We ran WC on BaPbHf2O6 (P4/mmm) and found that its electron effective mass is 0.65 m0.

When SrGaAlTe4 (I222) is calculated with DFT (LDA), the electron effective mass is 0.20 m0.